Compound	Symmetry	System	Functional	Ionization potential (IP) [eV]	experiment
zinc-blende AlAs(110) surface	F-43m	film 18.1 angstroms in thickness	PBE	5.21	AlAs (F-43m): ionisation energy 6 eV
ZrO2	-	(100) film, about 8 Å thick	SCAN	7.69	-
Ga2TeSe	P-3m1	atomically thin sheet, 2L	HSE06@PBE	5.33	-
Ga3Al2P3As2	Imm2	(100) surface, 5.9 Å film	PBE	5.17	-
Ag2AlGaAs2I2	C2	(100) surface, 15.3 Å film	r²SCAN	5.02	-
InGaP2(100) surface	Pmn21	film 6.0 angstroms in thickness	HSE06@PBE	5.94	-
rock-salt BaSe	Fm-3m	(001) surface, 6.6 Å film	WC	4.23	BaSe (cubic, Fm-3m): ionisation energy 4.7 eV (298 K, photoelectric threshold)
Ga2NAs(11-20) surface	R3m	film 7.3 angstroms in thickness	PBE	4.91	-
Sn2SiGe(110) surface	Imm2	12.4 Å film with H-terminated surfaces	optB86b-vdW	4.77	-
zinc-blende ZnSe	F-43m	(110) surface, 16.2 Å film	HSE06	6.33	ionisation energy 6.82 eV ((110) face, photothreshold)
BeCdHgSe3(11-20) surface	P3m1	film 8.1 angstroms in thickness	r²SCAN	5.93	-
cotunnite (PbCl2)	Pnma	(010) facet, film 6.7 angstroms in thickness	HSE06@PBE	7.85	-